According to RPBE-D3//r2SCAN+rVV10, CF2 adsorbed on chlorinated α-Al2O3(0001), with 5.1 terminal Cl and 5.1 bridging OH per nm² (coverage 0.73 per nm², intact) (remark: not checked against measurements; at best metastable, as a reacted form is lower in r2SCAN+rVV10; a bond of the surface opens) has a binding energy to the surface (negative if bound) of -0.31 eV.
At the r2SCAN meta-GGA level, V_O + H near the interface of a-La2O3 on a-SiO2 (2.4 Å into the amorphous La2O3 from interface 1) (remark: one site in one model; the glass itself may hold the carrier; a lower electronic state wasn't relaxed; includes a wider rearrangement of the stack; the same calculation in HSE06 missed its lab check) shows a trap energy ET − EV for the 0/-1 transition, with respect to the a-La2O3 valence band of 3.51 eV.